DFT results

DFT (PBEsol) gives the (1 0 0) face of tetragonal HfSSi [P4/nmm, No. 129] (5.3 Å thick) a work function Φ of 4.5 eV. DFT-LDA gives a (001) film of InAs (about 14 Å thick) a work function Φ of 4.7 eV. DFT (PBE) gives the (001) surface of NaTl [Fd-3m] (17.3 Å film) a work function Φ of 3.0 eV. rev-vdW-DF2 predicts that the (112̄0) face of rhombohedral TiTaSi₂ (titanium tantalum silicide) [R3̄m, No. 166] (5.4 Å thick) has a work function Φ of 4.7 eV. DFT (PBE) predicts that the (112̄0) face of rhombohedral NPTi₂ [R3̄m, No. 166] (9.5 Å thick) has a work function Φ of 4.0 eV. DFT-LDA gives the (1 0 0) face of tetragonal SrPd₂P₂ (strontium palladium phosphide) [I4/mmm, No. 139] (8.4 Å thick) a work function Φ of 4.0 eV. r2SCAN meta-GGA predicts that the (112̄0) face of hexagonal TaP (tantalum phosphide) [P6̄m2, No. 187] (11.5 Å thick) has a work function Φ of 4.1 eV. DFT (PBEsol) predicts that the (0 0 1) face of orthorhombic Ti-Mo compound TiMo₂ [Fmmm, No. 69] (6.6 Å thick) has a work function Φ of 4.9 eV. DFT (PBEsol) predicts that the (100) surface of IrCoSi2 [P21] (13.7 Å film) has a work function Φ of 4.9 eV. PBEsol+U predicts that the (11-20) surface of Ti2CO [R-3m] (9.0 Å film) has a work function Φ of 3.3 eV. DFT (PBE) predicts that the (1 1 0) face of cubic Ni-Cu compound NiCu₂ [Fm3̄m, No. 225] (11.4 Å thick) has a work function Φ of 4.8 eV. rev-vdW-DF2 gives a two-dimensional crystal of rhombohedral GeSb₂SeTe₃ [R3m, No. 160] (2 monolayers) (remark: doubtful) a work function Φ of 4.3 eV. r2SCAN+rVV10 predicts that a two-dimensional crystal of RhS₂TaTe₂ has a work function Φ of 4.8 eV. optB88-vdW predicts that the (1 1 0) face of Heusler AlRu₂Ti (8.5 Å thick) has a work function Φ of 4.5 eV. DFT (PBEsol) gives the (11-20) surface of CoPd [P-6m2] (8.0 Å film) a work function Φ of 4.7 eV. As measured, TiSi2 (Fddd) has a work function of 3.95 eV. DFT (PBEsol) gives the (010) surface of C54 TiSi2 [Fddd] (6.1 Å film) a work function Φ of 4.7 eV.